First-principles data

Calculations on the Zr_Al defect 4.4 Å beneath the Al/Ir-terminated (110) surface of IrAl with rev-vdW-DF2 (remark: this method missed its lab check on pure metals) yield a ΔE_sub (Zr from Zr(s), Al to Al(s)) of 0.63 eV.

With rev-vdW-DF2, we obtain for a substitutional Zn atom in the top layer of Ir(111) (remark: this method missed its lab check on pure metals) a ΔE_sub (Zn from Zn(s), Ir to Ir(s)) of -0.77 eV and an E_segr from a like site at 4.4 Å depth to this site (negative if exothermic) of -0.96 eV.

With BEEF-vdW on rescaled rev-vdW-DF2 geometries, we obtain for one tantalum atom incorporated on the zirconium sublattice of ZrSi₂ at 4.6 Å below the silicon-terminated (021) face (axes c < a < b) (remark: the same calculation in rev-vdW-DF2 missed its lab check on pure metals) a ΔE_sub (Ta from Ta(s), Zr to Zr(s)) of 1.01 eV.

With RPBE on rescaled rev-vdW-DF2 geometries, we obtain for substitutional Sb at a site 1.2 Å below the Cu(110) surface (Sb moves off-site on relaxation) (remark: the same calculation in rev-vdW-DF2 missed its lab check on pure metals) a formation energy of substitutional Sb at the Cu site relative to SbH₃(g) − 3/2 H₂(g) and Cu(s) of -1.35 eV and an E_segr from a like site at 3.7 Å depth to this site (negative if exothermic) of -0.96 eV.

Calculations on one tin atom incorporated in delta-phase Ni₂Si at the silicon lattice site 3.5 Å below the (100) surface terminated by nickel (indices refer to a cell with b < a < c) with rev-vdW-DF2 (remark: this method missed its lab check on pure metals; the clean slab may be magnetic) yield a formation energy of substitutional Sn on the Si site (relative to bulk solid α-Sn and Si) of 1.66 eV.

With BEEF-vdW on rescaled rev-vdW-DF2 geometries, we obtain for Ta_Mo defect 4.6 Å beneath the Si-terminated hexagonal MoSi₂(101̄1) surface (remark: the same calculation in rev-vdW-DF2 missed its lab check on pure metals) a ΔE_sub (Ta from Ta(s), Mo to Mo(s)) of 0.12 eV.

With rev-vdW-DF2, we obtain for substitutional Cl at a top-layer Si site of the Si-terminated NbSi₂(101̄2) surface (Cl moves off-site on relaxation) (remark: this method missed its lab check on pure metals) an E_f(Cl_Si) vs. HCl(g) − 0.5 H₂(g) and solid Si of -1.00 eV and an E_segr from a like site at 4.1 Å depth to this site (negative if exothermic) of -3.63 eV.

Calculations on Mo_Si in CoSi(100) (Co/Si-terminated, site depth 0.6 Å) with RPBE on rescaled rev-vdW-DF2 geometries (remark: the same calculation in rev-vdW-DF2 missed its lab check on pure metals; the clean slab may be magnetic) yield a ΔE_sub (Mo from Mo(s), Si to Si(s)) of 1.56 eV.

With r²SCAN+rVV10 on rescaled rev-vdW-DF2 geometries, we obtain for one tin atom incorporated in MnP-type RhSi at the rhodium lattice site 3.3 Å below the (011) surface terminated by silicon (indices refer to a cell with b < a < c) (remark: the same calculation in rev-vdW-DF2 missed its lab check on pure metals; a whole plane shifted sideways, so it may depend on the slab's size) a formation energy of substitutional Sn on the Rh site (relative to bulk solid α-Sn and Rh) of 3.05 eV.

Calculations on substitutional Ni at a site 2.2 Å below the W(110) surface with r²SCAN+rVV10 on rescaled rev-vdW-DF2 geometries (remark: the same calculation in rev-vdW-DF2 missed its lab check on pure metals) yield a ΔE_subst with ferromagnetic Ni(s) as source and W(s) as sink of 1.15 eV and an E_segr from a like site at 4.4 Å depth to this site (negative if exothermic) of -0.13 eV.

Calculations on In in place of one Al atom 2.1 Å below the Al/Ni-terminated NiAl(110) surface with RPBE on rescaled rev-vdW-DF2 geometries (remark: the same calculation in rev-vdW-DF2 missed its lab check on pure metals) yield a formation energy of substitutional In at the Al site relative to InH₃(g) − 3/2 H₂(g) and Al(s) of -0.06 eV and an E_segr from a like site at 4.2 Å depth to this site (negative if exothermic) of 0.06 eV.

With r²SCAN+rVV10 on rescaled rev-vdW-DF2 geometries, we obtain for substitutional B at a site 2.1 Å below the Mo(110) surface (remark: the same calculation in rev-vdW-DF2 missed its lab check on pure metals) a formation energy of substitutional B at the Mo site relative to BH₃(g) − 3/2 H₂(g) and Mo(s) of 0.94 eV and an E_segr from a like site at 4.4 Å depth to this site (negative if exothermic) of -0.10 eV.

Calculations on C in place of one Si atom in the top plane of the Si-terminated C49-TiSi2(021) surface (axes a < c < b) with BEEF-vdW on rescaled rev-vdW-DF2 geometries (remark: the same calculation in rev-vdW-DF2 missed its lab check on pure metals; the real surface would probably be partly covered by its own adatoms) yield a ΔE for host + CH₄(g) → host with C in place of one Si + 2 H₂(g) + Si(s) of 2.11 eV and an E_segr from a like site at 5.4 Å depth to this site (negative if exothermic) of -0.91 eV.

With PBEsol on r²SCAN geometries, we obtain for Au_Ti in a-TiN (average over sites) (remark: not checked against measurements; a learned potential made the glass) a site-substitution energy against elemental bulk Au and Ti of 4.37 eV.

With rev-vdW-DF2, we obtain for Mo in place of one Ta atom 2.2 Å below the Ta(110) surface (remark: this method missed its lab check on pure metals) a ΔE_sub (Mo from Mo(s), Ta to Ta(s)) of -0.30 eV and an E_segr from a like site at 4.6 Å depth to this site (negative if exothermic) of 0.08 eV.

With rev-vdW-DF2, we obtain for In in place of one Si atom 2.1 Å below the Ru/Si-terminated CsCl-type RuSi(110) surface (remark: this method missed its lab check on pure metals) a formation energy of substitutional In at the Si site relative to InH₃(g) − 3/2 H₂(g) and Si(s) of 0.22 eV and an E_segr from a like site at 4.2 Å depth to this site (negative if exothermic) of 0.14 eV.

Calculations on C in place of one Si atom 0.3 Å below the Ni/Si-terminated NiSi(111) surface (axes b < a < c) with BEEF-vdW on rescaled rev-vdW-DF2 geometries (remark: the same calculation in rev-vdW-DF2 missed its lab check on pure metals) yield a ΔE for host + CH₄(g) → host with C in place of one Si + 2 H₂(g) + Si(s) of 3.66 eV and an E_segr from a like site at 4.9 Å depth to this site (negative if exothermic) of -0.74 eV.

Calculations on Zn substituting for one Al atom in the top layer of Al/Rh-terminated RhAl(110) with BEEF-vdW on rescaled rev-vdW-DF2 geometries (remark: the same calculation in rev-vdW-DF2 missed its lab check on pure metals) yield a ΔE_sub (Zn from Zn(s), Al to Al(s)) of 0.78 eV and an E_segr from a like site at 4.3 Å depth to this site (negative if exothermic) of -0.29 eV.

With BEEF-vdW on rescaled rev-vdW-DF2 geometries, we obtain for Ag in place of one Si atom 1.4 Å below the Si-terminated NiSi2(111) surface (remark: the same calculation in rev-vdW-DF2 missed its lab check on pure metals) a ΔE_sub (Ag from Ag(s), Si to Si(s)) of 1.23 eV and an E_segr from a like site at 4.6 Å depth to this site (negative if exothermic) of 0.53 eV.

With rev-vdW-DF2, we obtain for As_Sc in Al₃Sc(111) (Al/Sc-terminated, site depth 2.6 Å) (As moves off-site on relaxation) (remark: this method missed its lab check on pure metals) a formation energy of substitutional As at the Sc site relative to AsH₃(g) − 3/2 H₂(g) and Sc(s) of 1.34 eV and an E_segr from a like site at 4.9 Å depth to this site (negative if exothermic) of -0.75 eV.

With r²SCAN+rVV10 on rescaled rev-vdW-DF2 geometries, we obtain for Al-terminated θ-CuAl₂(001) with one Cu atom 3.5 Å below the surface replaced by Ti (remark: the same calculation in rev-vdW-DF2 missed its lab check on pure metals) a ΔE_sub (Ti from Ti(s), Cu to Cu(s)) of 1.53 eV.

With rev-vdW-DF2, we obtain for C substituting for one Si atom in the top layer of Si/Ti-terminated Ti₅Si₃(0001) (remark: this method missed its lab check on pure metals) a ΔE for host + CH₄(g) → host with C in place of one Si + 2 H₂(g) + Si(s) of 1.60 eV and an E_segr from a like site at 5.1 Å depth to this site (negative if exothermic) of -1.24 eV.

With BEEF-vdW on rescaled rev-vdW-DF2 geometries, we obtain for a substitutional O atom in the top layer of Al(111) (O moves off-site on relaxation) (remark: the same calculation in rev-vdW-DF2 missed its lab check on pure metals; metastable, as the impurity lies lower away from the site) a substitution energy ΔE_sub (O reservoir: H₂O gas minus H₂, Al reservoir: solid Al) of -0.89 eV and an E_segr from a like site at 4.7 Å depth to this site (negative if exothermic) of -0.50 eV.

With RPBE on rescaled rev-vdW-DF2 geometries, we obtain for a single Si-for-Ti substitution 4.2 Å under the Al-terminated (110) face of γ-phase TiAl (reference cell for Miller indices: 4 atoms) (remark: the same calculation in rev-vdW-DF2 missed its lab check on pure metals) a ΔE_sub (Si from Si(s), Ti to Ti(s)) of 0.04 eV.